Calculated properties

- amorphous SiO<sub>2</sub> with 4.1 OH/nm², reaction C5H15N2Si* + H* → CH4 + C4H12N2Si* at a full inhibitor layer of tris(dimethylamino)(methyl)silane (bound by SiMe(NMe2)3 + H* → SiC5H15N2* + C2H7N; 1.4 per nm²), 1.45 nm² cell: HSE06-D3(BJ)//r2SCAN+rVV10 (remark: r2SCAN+rVV10 missed its lab check on layers' densities and losses; one patch of a glass that a learned potential made; the slab has a lower form) reaction energy (to the adsorbed products) -0.20 eV, reaction energy (to the separated products) -0.02 eV, desorption energy of the gaseous product 0.18 eV
- hydroxylated monoclinic HfO2(-111), with 2.3 terminal OH and 2.3 bridging OH per nm², Zr atom (bonded to 4 Cl, and to 2 O of the surface) of intact adsorbed ZrCl4, coverage 0.76 per nm²: r2SCAN on r2SCAN+rVV10 geometries (remark: at best metastable, as a reacted form is lower; a bond of the surface opens) Bader charge of Zr (ground state) 2.48 e, Bader charge of Zr (with the core hole, counting its charge) 2.42 e, adsorbate's gain of Bader electrons with the core hole (which overstates the charge transfer) 0.47